Computed values

Calculations on the transition state of the gas-phase protolysis Pt(MeCp)(CH3)3 + HBr → Pt(MeCp)(CH3)2Br + CH4 (singlet path, step 2 of 2) with ωB97X-D3(BJ) yield a magnitude of the imaginary frequency of 68 cm-1, a Pt-H distance (additional bond between the two reactants) of 1.96 Å, a Pt-H Mayer bond order (additional bond between the two reactants) of 0.18 and a total Hirshfeld charge on the first reactant's atoms of 0.59 e. Calculations on the transition state of the gas-phase ligand exchange RuCl2(CO)3 + Al(CH3)3 → Ru(CH3)Cl(CO)3 + Al(CH3)2Cl (singlet path, step 2 of 2) with ωB97X-V yield a magnitude of the imaginary frequency of 59 cm-1 and a total Hirshfeld charge on the first reactant's atoms of -0.06 e. Calculations on the transition state of the gas-phase ligand exchange Ni(acac)2 + AlH(CH3)2 → NiH(acac) + Al(acac)(CH3)2 (triplet path, step 2 of 2; acac: acetylacetonate) with ωB97X-D3(BJ) yield a magnitude of the imaginary frequency of 70 cm-1, a Ni-Al distance (additional bond between the two reactants) of 2.43 Å, a Ni-Al Mayer bond order (additional bond between the two reactants) of 0.34, a Ni-C distance (additional bond between the two reactants) of 2.26 Å, a Ni-C Mayer bond order (additional bond between the two reactants) of 0.40 and a total Hirshfeld charge on the first reactant's atoms of 0.01 e. Calculations on the transition state of the gas-phase ligand exchange Cu(iPr-amd) + SiH2Cl2 → CuH + SiHCl2N(C(CH3)(NCH(CH3)2))(CH(CH3)2) (singlet path; iPr-amd: N,N'-diisopropylacetamidinate) with ωB97X-D3(BJ) yield a magnitude of the imaginary frequency of 164 cm-1, a Cu-Si distance (additional bond between the two reactants) of 2.29 Å, a Cu-Si Mayer bond order (additional bond between the two reactants) of 0.64 and a total Hirshfeld charge on the first reactant's atoms of 0.14 e. Calculations on the transition state of the gas-phase abstraction Ru(dmbd)(CO)3 + O → Ru(CH3C(CH2)C(CH2)CH2)(CO)3 + OH (triplet path; dmbd: 2,3-dimethylbutadiene) with ωB97X-D3(BJ) yield a magnitude of the imaginary frequency of 1879 cm-1, a Ru-O distance (additional bond between the two reactants) of 1.99 Å, a Ru-O Mayer bond order (additional bond between the two reactants) of 0.85, a total Hirshfeld charge on the first reactant's atoms of 0.36 e and a net spin population on the first reactant's atoms of 1.39. With ωB97X-D3(BJ), we obtain for the transition state of the gas-phase protolysis SiBr4 + (CH3)3CNH2 → SiBr3NHC(CH3)3 + HBr (singlet path) a magnitude of the imaginary frequency of 118 cm-1 and a total Hirshfeld charge on the first reactant's atoms of -0.33 e. With B3LYP-D4/C-PCM, we obtain for the first transition state in the aqueous cleavage of the W-O bond of WO2(OH)-OWO2OH (a cluster model of WO3) by HO2⁻ (keeping its O-O bond) (3 further explicit waters, etchant at 1 mol/L, a path on which the metal first binds the new group; at this point: W-O forms) a magnitude of the imaginary frequency of 38 cm-1. With B3LYP-D4/C-PCM, we obtain for the fourth transition state in the aqueous cleavage of the Al-O bond of Al(OH)2(H2O)-OSi(OH)3 (a cluster model of a silicate of Al) by H2O2 (keeping its O-O bond) (3 further explicit waters, etchant at 1 mol/L, a path on which the metal first binds the new group; at this point: Al-O breaks) a magnitude of the imaginary frequency of 68 cm-1. With ωB97X-D3(BJ), we obtain for the transition state for gas-phase ligand exchange between TaI5 and BCl3 to give TaClI4 and BCl2I (singlet path, step 1 of 2) a magnitude of the imaginary frequency of 93 cm-1 and a total Hirshfeld charge on the first reactant's atoms of 0.02 e. With ωB97X-D3(BJ), we obtain for the transition state for gas-phase ligand exchange between RhH(CO)4 and Ga(CH3)3 to give Rh(CH3)(CO)4 and GaH(CH3)2 (singlet path) a magnitude of the imaginary frequency of 164 cm-1 and a total Hirshfeld charge on the first reactant's atoms of 0.42 e. With ωB97X-D3(BJ), we obtain for the transition state of the gas-phase protolysis Ir(EtCp)(CO)2 + HCl → IrCl(CO)2 + EtCpH (singlet path; EtCpH: 1-ethylcyclopentadiene) a magnitude of the imaginary frequency of 1035 cm-1 and a total Hirshfeld charge on the first reactant's atoms of 0.42 e.